DFT results

We ran transition-state theory on ωB97M-V//r2SCAN+rVV10 on the reaction O-H* + Ge2H6 → O-GeH3* + GeH4 on a-HfO2 (6.7 OH/nm²) (cell footprint 1.19 nm², gas pressure set to 10 Pa) (remark: not checked against measurements; one patch of a glass that a learned potential made) and found that its Arrhenius activation energy for product desorption into the gas phase at 250 °C is 0.39 eV and its log10 k in s⁻¹ for the product desorption step at 250 °C is 10.3.